First-principles data

At the PBEsol level, Nb3Ir4Ge4 in Immm shows a formation energy of -0.35 eV/atom.
According to HSE06, LiCa4TaNb2O12 in I4/mmm has a formation energy of -2.88 eV/atom.
At the HSE06 level, potassium tantalum bromide (K2TaBr6) in Fm-3m shows a formation energy of -1.41 eV/atom.
According to r2SCAN, ordered KPbAs0.5Sb0.25P0.25 in Cm has a formation energy of -0.44 eV/atom.
At the PET-OMat-S (machine-learned potential) level, Li2NbVS4 in P-6m2 shows a formation energy of -1.24 eV/atom.
At the SevenNet-0 (machine-learned potential) level, the Ti-Ru-Al compound Ti2RuAl2 in R3m shows a formation energy of -0.36 eV/atom.
According to PET-OMat-S (machine-learned potential), the Ta-V compound Ta8V in I4/mmm has a formation energy of 0.02 eV/atom.
At the LDA level, Na2PbI4 in Imma (remark: doubtful: it includes the strain energy of another functional's geometry) shows a formation energy of -1.24 eV/atom.
According to LDA, KBrF6 in R-3m has a formation energy of -1.72 eV/atom.
According to SCAN, vanadium platinum germanide (VPt4Ge3) in I4/mmm (remark: doubtful) has a formation energy of -0.30 eV/atom.
At the SevenNet-l3i5 (machine-learned potential) level, Na7Ag5Sb4O16 in P2 shows a formation energy of -1.26 eV/atom.
At the r2SCAN level, Zn2HfPbO6 in R3 shows a formation energy of -2.09 eV/atom.